DFT results

| Crystal | Space group | Case | Theory | Result |
|---|---|---|---|---|
| CuAl4 | Ccce | at 5 GPa | PBE | density of states within about 0.2 eV of the Fermi energy 0.314 states/eV per atom |
| B8 aluminum phosphide | - | - | PBE | density of states within about 0.2 eV of the Fermi energy 0.164 states/eV per atom; mean Fermi velocity ⟨vF⟩ 5.850 10⁵ m/s; ΔE relative to the WZ phase 242.1 meV per atom |
| HfZr2Nb2N5 | #160 | biaxial ε∥ = +1.6%, (0001) plane | revTPSS | density of states within about 0.2 eV of the Fermi energy 0.354 states/eV per atom |
| ordered Zr0.25Ti0.75N | #65 | - | LAK | density of states within about 0.2 eV of the Fermi energy 0.410 states/eV per atom |
| Ru2C3 | P63/mmc | - | LAK | density of states within about 0.2 eV of the Fermi energy 0.554 states/eV per atom |
| κ-Fe3AlC | #221 | biaxial ε∥ = -0.75%, (110) plane | PBE | density of states within about 0.2 eV of the Fermi energy 1.076 states/eV per atom; spin polarization near the Fermi level -40.70 %; maximum site-projected spin moment 0.927 Bohr magnetons |
| AuGaSeTe | R3m | +1% biaxial strain in the (0001) plane, other dimensions held | AM05 | density of states within about 0.2 eV of the Fermi energy 0.179 states/eV per atom; mean Fermi velocity ⟨vF⟩ 3.301 10⁵ m/s; ΔE vs. the undeformed cell 2.356 meV per atom; average in-plane normal stress (+ tensile, − compressive) 1.305 GPa |
| ordered Hf0.5Ti0.5Si2 | #38 | - | PBE | density of states within about 0.2 eV of the Fermi energy 0.223 states/eV per atom |
| LiPdAl2 | Fm-3m | - | LAK | density of states within about 0.2 eV of the Fermi energy 0.213 states/eV per atom; mean Fermi velocity ⟨vF⟩ 11.29 10⁵ m/s |
| TaWS4 | #187 | biaxial ε∥ = -1.5%, (0001) plane | PBE+D3(BJ) | density of states within about 0.2 eV of the Fermi energy 0.382 states/eV per atom; ΔE vs. the undeformed cell 7.590 meV per atom; average in-plane normal stress (+ tensile, − compressive) -4.441 GPa |
| CuO (cupric oxide) | #131 | applied [110]–[001] shear of +3% | PW91 | density of states within about 0.2 eV of the Fermi energy 0.562 states/eV per atom; mean Fermi velocity ⟨vF⟩ 2.917 10⁵ m/s |
| Co2HfGa2 | #139 | +2% [001] uniaxial strain | LDA | density of states within about 0.2 eV of the Fermi energy 0.634 states/eV per atom |